Simulation summary

With r2SCAN+rVV10, we obtain for NaThIr (Cmcm) a total magnetic moment per atom of 0.0 μB/atom.
Calculations on NP-SnPdLa with GGA-PBEsol yield a total magnetic moment per atom of 0.0 μB/atom.
With r2SCAN+rVV10, we obtain for InYF$_{6}$ (P$\bar{6}$) a total magnetic moment per atom of 0.0 μB/atom.
Calculations on CIPS (CuInP$_{2}$S$_{6}$) (Cc) with DFT-LDA yield a total magnetic moment per atom of 0.0 μB/atom.
Calculations on Al$_{3}$TlP$_{2}$S$_{2}$ (P3m1) with rev-vdW-DF2 yield a total magnetic moment per atom of 0.0 μB/atom.
With r²SCAN, we obtain for Y5Ni2Sb (I4/mcm) a total magnetic moment per atom of 0.0 μB/atom.
Calculations on Cu$_{3}$Mg (Pmmn) with r²SCAN yield a total magnetic moment per atom of 0.0 μB/atom.
Calculations on AuPtZr (Pnma) with GGA-PBEsol yield a total magnetic moment per atom of 0.0 μB/atom.
Calculations on Cu$_{5}$La$_{4}$BaO$_{13}$ (P4/m) with r²SCAN yield a total magnetic moment per atom of 0.0 μB/atom.
Calculations on trigonal lanthanum fluoride with r2SCAN+rVV10 yield a total magnetic moment per atom of 0.0 μB/atom.
Calculations on AuCu3-type Pd$_{3}$Mg with r²SCAN yield a total magnetic moment per atom of 0.0 μB/atom.
Calculations on AlGaCdTe$_{4}$ (I$\bar{4}$) with r2SCAN+rVV10 yield a total magnetic moment per atom of 0.0 μB/atom.